Nb5Mn4Ru (P4/mmm), (110) surface, 4.3 Å film by DFT-HSE06 => magnetic moment 0.7 μB/atom
LaAuS2 (Pbcm), neutral copper interstitial, 32-atom cell, from the pure elements by DFT-HSE06 (remark: doubtful: it includes the strain energy of another functional's geometry) => formation energy 1.5 eV
VSe2 (vanadium diselenide) (R3m), 2D sheet, 1 layer by PET-OMat-S (machine-learned potential) (remark: doubtful: it includes the strain energy of another functional's geometry) => formation energy -0.7 eV/atom
BaCu2Al, (11-20) film, about 13 Å thick (on the ordered crystal's own axes), with Sr for the outermost Ba by WC (remark: doubtful) => density of states within about 0.2 eV of the Fermi level 0.744 states/eV per atom
Ti2Pd2In (P4/mbm) by DFT-r2SCAN => volume 17 Å³/atom
RuCu4Ni4 (I4/mmm) by DFT-r2SCAN => longitudinal speed of sound in a polycrystal 5.560 km/s, transverse speed of sound in a polycrystal 2.782 km/s, elastic Debye temperature 413.1 K
CsH4MnO2F4 (C2/c) by SCAN+rVV10 => largest spin moment on one atom 3.684 μB
VTe2H (R3m), 2D sheet, 1 layer by HSE06+D3 => theoretical smallest direct gap 1.931 eV, hole mass (harmonic mean over directions) 0.326 m_e